First-principles data

B3PW91 run on ordered Hf0.75Ti0.25S0.25Se1.75 [P3m1], Ti(Hf)^× defect (site 2 of 3), 36-atom cell finished: calculated largest Eg near the Fermi energy = 1.099 eV, calculated energy separation between the highest filled and lowest empty states = 1.099 eV
r2SCAN+SOC run on ZrVCN [R-3m] finished: N(E) within ~0.4 eV of EF = 0.469 states/eV per atom
HSEsol run on SnPb3S4 (010) [P21/m], 10.3 Å film finished: ionisation energy = 4.91 eV
HSE06+D3 run on TaTe4I [P-1], sheet, 2 layers finished: energy of cleavage = 0.25 J/m²
PBEsol run on In3P2Sb [Cmc21] finished: minimum optical phonon frequency ω_min at the Γ point (imaginary modes negative) = 29.27 cm-1
PBEsol run on LiKS (100) [P4/nmm], 4.3 Å film finished: ionisation energy = 3.08 eV
PBEsol run on α′-FeCo, Cu(Fe) defect, 1 in 16 finished: N(E) within ~0.4 eV of EF = 0.755 states/eV per atom, spin polarization around the Fermi energy = -57.60 %, net spin magnetic moment per cell = 68.25 μ_B, maximum site-projected spin moment = 2.781 μ_B
TM run on SrZn2Al2 [I4/mmm], (100) surface, 4.2 Å film (remark: doubtful: it includes the strain energy of another functional's geometry) finished: surface energy σ = 1.19 J/m²
HSE12s run on Al5Ti [C2/m], Ge(Al) defect (site 1 of 3), 1 in 30 finished: N(E) within ~0.4 eV of EF = 0.470 states/eV per atom
HSE06 run on MgTaRh2 [P4/mmm], (110) surface, 8.6 Å film finished: N(E) within ~0.2 eV of EF = 0.451 states/eV per atom
BLYP run on Ta2Pt9Al [P4/mmm], neutral C interstitial, 24-atom cell, from the pure elements (remark: doubtful: it includes the strain energy of another functional's geometry) finished: defect formation energy = 3.16 eV
r2SCAN run on MgMnAu2 [P4/mmm], Re substituting for Mn, 1 in 8 (remark: doubtful) finished: N(E) within ~0.4 eV of EF = 0.386 states/eV per atom, spin polarization around the Fermi energy = -12.70 %, net spin magnetic moment per cell = 29.23 μ_B, maximum site-projected spin moment = 4.341 μ_B
HISS run on La2H5 [I41/amd], (110) surface, 3.9 Å film (remark: doubtful: it includes the strain energy of another functional's geometry) finished: surface energy σ = 0.81 J/m²
r2SCAN+rVV10 run on CoNi2Sn4 [C2/m] (remark: doubtful: it includes the strain energy of another functional's geometry) finished: ΔHf = -0.12 eV per atom
rVV10 run on ordered ScSbS1.5Se1.5 [R3m], Cl(S) defect (site 1 of 3), 1 in 12 finished: substitution energy E_sub = -0.07 eV
HSE06 run on AgCuAu2Ge8P8 [P2] finished: N(E) within ~0.4 eV of EF = 0.242 states/eV per atom
HSE06 run on ZrS2I2, As(S) defect (site 2 of 2) in a sheet, 1 in 12 finished: lattice parameter a = 7.358 Å, unit-cell parameter b = 12.55 Å, thickness between the outermost atoms = 3.982 Å, mean distance between the dopant and the closest atom = 2.193 Å, relative change in area per atom = 0.974 %
r2SCAN run on Bi3Ca5 [P63/mcm], As(Bi) defect, 1 in 12 finished: substitution energy E_sub = -0.50 eV
HSE06 run on AuIrTi (100) [C2/m], 8.7 Å film finished: calculated electronic band gap = 0.00 eV
HSE06 run on yttrium indium oxide [P63cm] (remark: doubtful: it includes the strain energy of another functional's geometry) finished: ΔHf = -2.69 eV per atom
HSE06 run on MgPb2S3 [Immm], neutral Pb vacancy, 30-atom cell, from the pure elements (remark: doubtful: it includes the strain energy of another functional's geometry) finished: defect formation energy = 2.41 eV
optB88-vdW run on MgHg3S4 [P-43m], Cu substituting for Mg, 1 in 4 finished: calculated largest Eg near the Fermi energy = 0.224 eV, calculated energy separation between the highest filled and lowest empty states = 0.000 eV
r2SCAN+SOC run on Pb2Lu (100) [I4/mmm], 5.8 Å film finished: work function φ = 3.35 eV
GAM run on PdCo (0001) [R-3m], 8.4 Å film finished: work function φ = 4.73 eV
MACE-MPA-0+D3(BJ) (machine-learned potential) run on cubic yttrium oxide [Ia-3], Na(Y) defect (site 1 of 2), 1 in 16 finished: substitution energy E_sub = 7.23 eV
r2SCAN run on ordered In0.25Al0.75P0.25As0.75 [R3m], Cd(In) defect, 1 in 4 finished: calculated largest Eg near the Fermi energy = 1.590 eV, calculated energy separation between the highest filled and lowest empty states = 0.000 eV
r2SCAN run on orthorhombic perovskite VScO3 (001), 5.0 Å film finished: mean distance to the closest neighbouring atom = 1.941 Å, extent of the slab's atomic coordinates along the surface normal = 3.970 Å, shortest interatomic contact = 1.849 Å
PBEsol run on In5Sb3S3 [Pmm2] finished: calculated electronic band gap = 0.00 eV
PBEsol run on LaZnSi [F222] finished: N(E) within ~0.4 eV of EF = 0.551 states/eV per atom, GH = 59.15 GPa, isotropic Young's modulus in the Voigt–Reuss–Hill (VRH) scheme = 143.4 GPa, Poisson's ratio from the Hill-averaged bulk and shear moduli = 0.212, longitudinal sound velocity vl (polycrystalline) = 5.206 km/s, transverse elastic wave velocity in the polycrystal = 3.148 km/s
MS-B86bl run on AlZr6As2 [P-62m] finished: N(E) within ~0.4 eV of EF = 0.520 states/eV per atom
HSE06 run on barium hafnium sulfide [R-3c], Sr(Ba) defect, 1 in 6 finished: calculated largest Eg near the Fermi energy = 2.002 eV, calculated energy separation between the highest filled and lowest empty states = 2.002 eV
LDA run on tetragonal scheelite BiVO4 [I41/a], (101) surface, 9.3 Å film finished: ionisation energy = 6.47 eV